First-principles data

PBEsol ΔSCF on HSE06 geometries run on Al2O3 on 4H-SiC(0001), O atom (bonded to 3 Al at 1.78 to 1.81 Å; 1.7 Å into the amorphous Al2O3 from the interface at the C face (000-1) of 4H-SiC) in a stack (remark: atoms' shifts narrowly missed their lab check; one small model of the interface) finished: O 1s core-electron binding energy shift (ΔCEBE), with the a-Al2O3 interior average set to zero = 0.20 eV, initial-state O 1s CLS (vs. a-Al2O3 interior average) = 0.43 eV, final-state contribution to the O 1s core-level shift relative to the mean line inside the amorphous Al2O3 = -0.23 eV
PBEsol ΔSCF on r2SCAN+rVV10 geometries run on bare (110) face of NiAl, O atom (bonded to 2 Al and Ni of the surface; one of 3 alike) of reacted O3 (split into 3 × O (on Al and Ni)), coverage 1.08 per nm² (remark: not checked against measurements; other products may be lower) finished: ΔBE(O 1s) relative to O-bonded O in O3 gas, after adding the adsorbate-free surface work function Φ = -7.18 eV
r2SCAN ΔSCF run on W(110)–amorphous SiO2–W(110) junction with O added at an areal density of 1.8 nm⁻², O atom (bonded to 1 Si at 1.64 Å and 2 W at 2.18 Å; 1.7 Å into the amorphous SiO2 from the electrode's outer plane) in a stack (remark: atoms' shifts narrowly missed their lab check; one small model of the interface; the stack has a lower, rebuilt form; the shift's zero is unsure by a few tenths of an eV) finished: O 1s core-level shift with respect to the mean binding energy in a-SiO2 3–5.5 Å from the metal = -1.40 eV
r2SCAN ΔSCF run on amorphous InGaZnO4 quenched at 270 K/ps, O atom (neighbours Ga at 1.77 Å (which has 4 O), Ga at 1.86 Å (4 O), In at 2.10 Å (5 O); 3.3 Å from the defect) at an O vacancy (charge +2; the missing O was bonded to 1 In and 2 Ga; nearest metals Ga at 2.1 Å, In at 2.2 Å, Ga at 2.4 Å, Zn at 3.0 Å and Ga at 3.0 Å) (remark: not checked against measurements; a learned potential made the glass; includes a lasting rearrangement of the glass; without the cell's charged background, about 0.2 eV higher per unit of positive charge) finished: O 1s core-level shift (CLS) from the mean O binding energy in the pristine film = 1.16 eV
r2SCAN ΔSCF on HSE06 geometries run on amorphous Al2O3 on amorphous InGaZn4O7, O atom (bonded to 1 H at 0.98 Å and 2 Al at 1.82 to 1.91 Å; bonded to the added H; 1.8 Å into the amorphous Al2O3 from the interface) at an O vacancy with added 2 H (charge +4; 1.6 Å into the amorphous Al2O3 from the interface) in a stack (remark: atoms' shifts narrowly missed their lab check; one small model of the interface; includes a wider rearrangement of the stack; atoms move off their sites; the passivant doesn't stay bonded at the defect; includes this model's interface dipole) finished: oxygen 1s binding energy minus its average over the interior of the amorphous InGaZn4O7 lacking the defect = 3.71 eV
PBEsol ΔSCF on r2SCAN+rVV10 geometries run on AlN(10-10) with one NH2 adsorbed at each top-layer Al site and one H at each top-layer N site, O atom (in ClMoO2; bonded to Mo; accepting an H bond from N; one of 2 alike) of the adsorbed product of the step N-H* + MoO2Cl2 → N-MoO2Cl* + HCl, coverage 1.08 per nm² (remark: not checked against measurements; the product may have lower forms) finished: O 1s core-level shift (CLS) from the line of O bound to Mo in gas-phase MoO2Cl2 = -4.08 eV
r2SCAN ΔSCF run on Ga2O3 in the amorphous phase, O atom (neighbours Ga at 1.87 Å (which has 4 O), Ga at 1.89 Å (5 O), Ga at 2.07 Å (6 O), Ga at 2.32 Å (5 O)), defect-free, quenched sample 4 (remark: not checked against measurements; a learned potential made the glass) finished: O 1s core-level shift (CLS) from the mean O binding energy in the pristine film = -0.02 eV
r2SCAN ΔSCF run on ordered Hf0.5Zr0.5O2 [No. 7], point defect V(Zr), polar orthorhombic phase, Hf and Zr in alternate (001) planes, charge -4, atom: O with 1 Hf at 1.97 Å and 1 Zr at 1.98 Å, 2.2 Å from the defect (remark: such values missed their lab check) finished: O 1s core-level shift relative to the same site in the perfect crystal = -1.43 eV, O 1s core-level shift with respect to the site-averaged pristine bulk value = -1.65 eV, O 1s BE shift due to initial-state effects, relative to the same lattice site in the pristine bulk = -1.33 eV, final-state contribution to the O 1s core-level shift relative to the same site in the perfect crystal = -0.10 eV